{"compound": "NdIrGe2", "space_group": "Immm", "method": "DFT (PBEsol)", "ΔEf [eV/atom]": -0.8}
{"compound": "D022 HfAl3", "space_group": "I4/mmm", "method": "DFT (r2SCAN)", "ΔEf [eV/atom]": -0.4}